Computed values

r²SCAN predicts that LaPtGeSi₂ in I4mm, #107 has a bulk modulus B0 of 115 GPa.
r²SCAN predicts that intermetallic Y₂MgSn₉ in P4/mmm, #123 has an ωp of 5.26 eV, an RMS Fermi velocity of 8.15 ×10⁵ m/s, a resistivity–mean free path product (ρλ) of 15.6 ×10⁻¹⁶ Ω m², a smallest principal plasma frequency of 5.25 eV, a maximum plasma frequency of 5.26 eV and a product of resistivity and electron mean free path along the most favourable axis of 15.6 ×10⁻¹⁶ Ω m².
r²SCAN+rVV10 predicts that Cu₃NbTe₂Se₂ in Cmm2, #35 has a Te 5p PDOS per atom integrated over occupied states of 4.4, a centroid of the occupied Te 5p PDOS (E_VBM = 0) of -2.93 eV, a Se 4p PDOS per atom integrated over occupied states of 4.6 and a centroid of the occupied Se 4p PDOS (E_VBM = 0) of -3.54 eV.
r²SCAN predicts that calcium iron silicide (CaFe₂Si₂) in I4/mmm, #139 has a formation enthalpy of -0.35 eV atom⁻¹.
r²SCAN+rVV10 predicts that C₂₁H₁₃CdNO₄ in P1̄, #2 has an average Bader charge of N of -1.32 e, an average Bader charge of H of 0.08 e, an average Bader charge of Cd of 1.38 e, an average Bader charge of C of 0.19 e and an average Bader charge of O of -1.25 e.
r²SCAN predicts that rubidium chromium oxide (Rb₂CrO₄) in Pnma, #62 has a zz component of the Cr electric-field-gradient tensor in its principal axis system of -0.47 ×10²¹ V/m², a Cr quadrupolar asymmetry parameter ηQ of 0.88, a modulus of the chromium nuclear quadrupole coupling e²Qq/h of 1.70 MHz and a highest nuclear quadrupole resonance frequency of chromium of 0.953 MHz.
r²SCAN+rVV10 predicts that PdZr6Cl15 in Im-3m has an imaginary part of the interband dielectric function at 0.5 eV of 1.4, an imaginary part of the interband dielectric function at 0.75 eV of 0.76, an imaginary part of the interband dielectric function at 1 eV of 0.17, an imaginary part of the interband dielectric function at 1.25 eV of 3.2, an imaginary part of the interband dielectric function at 1.5 eV of 5.3 and an imaginary part of the interband dielectric function at 2 eV of 2.2.
r²SCAN gives SrPd6Cu6 in Immm an imaginary part of the interband dielectric function at 3 eV of 13 and an imaginary part of the interband dielectric function at 5 eV of 4.9.
r²SCAN gives barium silver gallium germanide (BaAgGaGe₂) in I4̄m2, #119 an imaginary part of the interband dielectric function at 3 eV of 16 and an imaginary part of the interband dielectric function at 5 eV of 7.0.
r²SCAN+rVV10 gives Zn2AlSb(OH)12 in P-3 an energy above the convex hull of 4 meV atom⁻¹, a cohesive energy of 4.02 eV atom⁻¹, a density ρ of 3.31 g cm⁻³ and a DFT+SOC formation energy of -1.440 eV atom⁻¹.
r²SCAN predicts that intermetallic MoPd₂Ag in P4/mmm, #123 has an ωp of 6.15 eV, an RMS Fermi velocity of 6.40 ×10⁵ m/s, a resistivity–mean free path product (ρλ) of 9.32 ×10⁻¹⁶ Ω m², a smallest principal plasma frequency of 5.20 eV, a maximum plasma frequency of 6.58 eV and a product of resistivity and electron mean free path along the most favourable axis of 8.45 ×10⁻¹⁶ Ω m².
r²SCAN predicts that strontium copper sulfide (SrCuS₂) in P4/nmm, #129 has a position of the reflectivity dip of 500 nm and a dip reflectivity R_dip of 12 %.